Relaxed structures from a DFT study of a recoiling W atom in WS2; 2H polytype, bonded to 6 S, 150-atom cell at 0 K, at r2SCAN+rVV10's lattice, towards that neighbour, 3° from pointing at a bonded neighbour, 130° from the c axis, on a line that passes 0.1 Å from the S atom 2.4 Å ahead

They can include metastable forms, forms that only their symmetry keeps from distorting, and reference structures, such as a clean host or a free molecule. Many lattices were held, and may come from another functional. Learned potentials proposed many of the starting structures, and made any amorphous part.

A supercell after a recoil (100 S and 50 W atoms), relaxed in r2SCAN:
150
Lattice="6.3462 5.4959 -12.4532 1.5865 8.2439 12.4532 15.8654 0 0" pbc="T T T"
W 19.36 5.693 -11.941
S 7.928 6.259 -11.12
S 17.219 6.146 -11.008
S 11.016 6.287 -10.97
S 14.107 6.267 -10.866
S 20.928 6.606 -10.474
W 7.793 4.505 -9.511
W 20.242 4.534 -9.543
W 18.789 7.053 -9.545
W 9.354 7.164 -9.488
W 10.93 4.478 -9.381
W 12.53 7.255 -9.377
W 15.692 7.256 -9.368
W 14.019 4.533 -9.175
W 17.277 4.502 -9.19
S 6.118 3.739 -7.985
S 7.735 6.321 -8.006
S 9.289 3.573 -7.884
S 10.91 6.337 -7.854
S 18.94 3.608 -7.771
S 17.337 6.389 -7.774
S 12.412 3.552 -7.723
S 14.103 6.435 -7.742
S 15.652 3.564 -7.634
S 15.743 7.223 -4.85
S 18.948 7.228 -4.864
S 14.134 9.99 -4.892
S 17.352 9.994 -4.93
S 20.56 10.009 -4.879
S 4.652 4.524 -4.826
S 7.837 4.537 -4.822
S 11.017 4.531 -4.783
S 14.16 4.513 -4.781
S 17.342 4.506 -4.809
S 6.256 7.264 -4.825
S 9.414 7.267 -4.796
S 12.568 7.251 -4.803
S 7.843 10.027 -4.801
S 10.974 10.007 -4.814
W 15.748 9.087 -3.356
W 18.95 9.085 -3.356
W 3.073 3.605 -3.254
W 6.242 3.609 -3.276
W 9.416 3.605 -3.259
W 4.66 6.351 -3.27
W 17.35 6.352 -3.28
W 6.245 9.102 -3.27
W 12.581 9.1 -3.273
W 12.59 3.613 -3.206
W 15.763 3.607 -3.231
W 7.827 6.353 -3.247
W 10.994 6.355 -3.224
W 14.169 6.353 -3.245
W 9.41 9.097 -3.234
S 17.35 9.971 -1.867
S 14.198 10.035 -1.765
S 9.4 1.742 -1.744
S 12.613 1.714 -1.662
S 3.094 1.768 -1.697
S 6.259 1.759 -1.746
S 15.769 1.772 -1.679
S 4.663 4.523 -1.702
S 7.821 4.51 -1.697
S 10.981 4.518 -1.666
S 14.183 4.538 -1.663
S 17.359 4.539 -1.692
S 6.23 7.274 -1.698
S 9.401 7.268 -1.669
S 12.591 7.288 -1.683
S 15.77 7.3 -1.73
S 18.933 7.292 -1.737
S 7.814 10.006 -1.677
S 11.012 10.018 -1.692
S 20.494 10.017 -1.747
S 17.206 11.819 0.089
S 15.712 3.767 1.328
S 12.532 3.536 1.415
S 2.958 3.561 1.444
S 10.924 6.311 1.445
S 14.101 6.405 1.444
S 9.322 9.087 1.447
S 10.993 11.793 1.448
S 7.725 11.866 1.42
S 20.258 11.868 1.45
S 9.33 3.544 1.468
S 6.162 3.558 1.468
S 4.558 6.338 1.466
S 7.743 6.324 1.452
S 17.28 6.43 1.478
S 6.131 9.089 1.469
S 12.544 9.098 1.494
S 15.716 9.131 1.588
S 18.81 9.119 1.583
S 14.157 11.828 1.591
S 17.214 11.795 1.953
W 14.123 4.528 2.935
W 4.558 4.487 3.004
W 7.747 4.492 3.017
W 10.934 4.455 2.989
W 17.208 4.552 2.96
W 6.158 7.246 3.017
W 9.336 7.245 3
W 12.502 7.245 3.017
W 7.72 10.024 2.993
W 10.918 9.987 3.019
W 15.669 7.262 3.066
W 18.875 7.259 3.072
W 14.089 9.989 3.127
W 20.458 9.995 3.086
W 17.263 9.91 3.273
S 15.668 3.568 4.439
S 2.917 3.539 4.501
S 12.622 3.464 4.463
S 6.143 3.614 4.592
S 9.357 3.61 4.589
S 4.594 6.297 4.589
S 7.757 6.333 4.564
S 10.922 6.292 4.553
S 14.067 6.291 4.562
S 17.269 6.313 4.592
S 12.455 9.045 4.609
S 6.2 9.081 4.591
S 9.304 9.094 4.557
S 15.613 9.006 4.727
S 18.95 9.03 4.71
S 9.401 7.278 7.519
S 6.193 7.276 7.585
S 12.622 7.286 7.56
S 15.806 7.273 7.638
S 4.64 10.021 7.637
S 7.802 10.049 7.579
S 17.373 10.028 7.647
S 11.023 10.053 7.582
S 14.203 10.054 7.648
S 3.053 7.264 7.655
W 7.806 6.348 9.088
W 11 6.349 9.075
W 14.192 6.349 9.136
W 9.409 9.12 9.091
W 12.598 9.112 9.143
W 4.651 6.35 9.192
W 1.491 6.351 9.233
W 3.075 9.097 9.216
W 6.243 9.101 9.161
W 15.789 9.112 9.18
S 9.368 7.293 10.574
S 12.615 7.279 10.638
S 6.269 7.262 10.711
S 3.088 7.264 10.779
S 15.722 7.311 10.785

A supercell after a recoil (100 S and 50 W atoms), relaxed in r2SCAN:
150
Lattice="6.3462 5.4959 -12.4532 1.5865 8.2439 12.4532 15.8654 0 0" pbc="T T T"
W 20.222 5.458 -11.744
S 17.269 6.24 -10.982
S 7.973 6.327 -11.037
S 11.072 6.312 -10.947
S 14.156 6.284 -10.87
S 21.161 6.696 -10.008
W 18.886 7.069 -9.54
W 9.432 7.204 -9.452
W 10.987 4.499 -9.361
W 7.858 4.572 -9.427
W 12.591 7.278 -9.365
W 15.737 7.26 -9.364
W 20.308 4.578 -9.323
W 14.066 4.554 -9.176
W 17.337 4.556 -9.207
S 9.367 3.57 -7.856
S 6.203 3.74 -7.875
S 7.86 6.321 -7.893
S 10.985 6.356 -7.828
S 17.397 6.426 -7.785
S 12.472 3.565 -7.714
S 18.906 3.604 -7.682
S 14.154 6.444 -7.732
S 15.707 3.597 -7.641
S 14.098 9.977 -4.885
S 17.318 9.97 -4.928
S 20.526 9.989 -4.871
S 4.608 4.498 -4.792
S 7.792 4.517 -4.803
S 10.98 4.51 -4.776
S 14.138 4.485 -4.761
S 17.3 4.477 -4.769
S 6.217 7.243 -4.808
S 12.536 7.233 -4.795
S 15.714 7.197 -4.84
S 18.913 7.201 -4.846
S 9.38 7.252 -4.784
S 7.806 10.012 -4.785
S 10.939 9.999 -4.799
W 15.712 9.066 -3.354
W 17.313 6.333 -3.257
W 6.208 9.083 -3.255
W 12.547 9.083 -3.264
W 18.914 9.064 -3.348
W 3.032 3.587 -3.213
W 6.204 3.591 -3.249
W 9.377 3.588 -3.25
W 12.554 3.588 -3.198
W 15.72 3.586 -3.184
W 4.623 6.332 -3.247
W 7.792 6.335 -3.233
W 10.962 6.336 -3.218
W 14.135 6.333 -3.234
W 9.375 9.081 -3.221
S 17.309 9.951 -1.867
S 14.167 10.016 -1.759
S 6.229 1.74 -1.72
S 9.36 1.723 -1.738
S 12.523 1.714 -1.654
S 3.06 1.75 -1.654
S 4.63 4.51 -1.671
S 7.791 4.494 -1.679
S 10.946 4.499 -1.66
S 17.32 4.53 -1.655
S 9.373 7.249 -1.659
S 6.198 7.257 -1.682
S 12.557 7.27 -1.676
S 15.731 7.287 -1.718
S 18.897 7.279 -1.719
S 7.779 9.981 -1.659
S 10.981 9.995 -1.676
S 20.45 9.996 -1.737
S 15.709 1.743 -1.613
S 14.132 4.524 -1.641
S 17.222 11.767 0.091
S 15.764 3.772 1.343
S 12.599 3.527 1.406
S 10.972 6.337 1.435
S 7.788 6.356 1.448
S 14.153 6.417 1.444
S 7.715 12.088 1.439
S 3.021 3.585 1.468
S 6.214 3.584 1.479
S 9.38 3.558 1.47
S 4.61 6.372 1.474
S 17.334 6.452 1.485
S 6.17 9.144 1.48
S 9.337 9.15 1.455
S 12.587 9.124 1.494
S 11.02 11.841 1.484
S 20.392 11.929 1.511
S 15.769 9.15 1.593
S 18.875 9.163 1.601
S 14.201 11.85 1.595
S 17.27 11.824 1.95
W 14.17 4.536 2.929
W 4.617 4.522 3.018
W 7.802 4.521 3.019
W 10.991 4.474 2.98
W 17.263 4.579 2.981
W 6.21 7.284 3.02
W 9.379 7.28 2.991
W 12.549 7.262 3.01
W 10.956 10.012 3.021
W 7.735 10.088 3.016
W 15.719 7.279 3.07
W 18.928 7.289 3.08
W 14.138 10.01 3.128
W 20.515 10.028 3.125
W 17.311 9.937 3.282
S 15.744 3.578 4.447
S 12.666 3.484 4.464
S 2.984 3.581 4.525
S 10.966 6.315 4.541
S 6.205 3.644 4.599
S 9.416 3.639 4.58
S 4.651 6.335 4.597
S 14.113 6.302 4.56
S 17.319 6.345 4.602
S 7.812 6.365 4.561
S 6.259 9.106 4.61
S 9.338 9.123 4.552
S 12.499 9.06 4.603
S 15.657 9.026 4.73
S 18.983 9.051 4.726
S 9.357 7.266 7.526
S 6.152 7.267 7.611
S 12.583 7.266 7.553
S 7.755 10.032 7.606
S 10.978 10.037 7.591
S 3.016 7.26 7.69
S 15.768 7.262 7.671
S 4.59 10.002 7.684
S 14.171 10.027 7.66
S 17.325 10.002 7.705
W 7.771 6.332 9.1
W 10.961 6.331 9.071
W 14.138 6.326 9.146
W 9.368 9.1 9.106
W 12.556 9.088 9.146
W 4.614 6.334 9.219
W 6.204 9.084 9.195
W 15.726 9.092 9.23
W 1.458 6.329 9.258
W 3.029 9.076 9.271
S 9.338 7.27 10.588
S 12.552 7.252 10.629
S 6.24 7.239 10.735
S 3.051 7.236 10.817
S 15.68 7.257 10.794
